{"formula": "MgZnO2 (Pmc21) with F on 3.12% of the O sites (1.3×10²¹ cm⁻³)", "case": "ordered alloy, periodic array of neutral dopants, site beside 2 Mg and 2 Zn, at the undoped r2SCAN lattice, a competing form, moved to the site beside 2 Mg and 2 Zn, site symmetry m", "xc": "r²SCAN", "remark": "not checked against measurements", "energy relative to the preferred form with site symmetry m [eV]": 0.04, "mean nearest-neighbor distance of F [Å]": 2.145, "shortest nearest-neighbor distance of F [Å]": 1.989, "longest nearest-neighbor distance of F [Å]": 2.337, "displacement of F from the lattice site [Å]": 0.10}